| crystal | space group | system | theory | remark | result |
|---|---|---|---|---|---|
| Cs2KNb3O9 | P3m1 | - | HSE06 | - | calculated band gap 4.3 eV |
| monoclinic Ag2Pb2S3 | C2/m | - | GW (G0W0 from r2SCAN) | - | calculated band gap 1.0 eV |
| triclinic GaIn3S2Te4 | P1 | - | LDA | doubtful: it includes the strain energy of another functional's geometry | energy of mixing from Ga2STe2 and In2STe2 in the Cc structure 2.558 meV/atom |
| hexagonal BaCFO3Rb | P-6m2 | - | r2SCAN | without LO-TO splitting | top optical phonon 1414 cm⁻¹ |
| orthorhombic Ga2Mn6Si3Sn | Cmmm | - | r2SCAN | doubtful: it relaxed to a cell whose proportions differ from the given one's by over 8% | Poisson's ratio (Hill average) 0.200; longitudinal speed of sound in a polycrystal 4.442 km/s; transverse speed of sound in a polycrystal 2.719 km/s; elastic Debye temperature 373.8 K |
| monoclinic Al3Ir | P2/c | in the AgAl3 lattice | PBEsol | - | density of states within about 0.2 eV of the Fermi level 0.426 states/eV per atom |
| In2TaNbO8 | P2 | -0.75% biaxial strain in the (010) plane | N12-SX | - | calculated smallest direct gap 5.345 eV |
| ZnHg4SSeTe3 | Cm | - | PBEsol | - | energy of formation -0.2 eV per atom |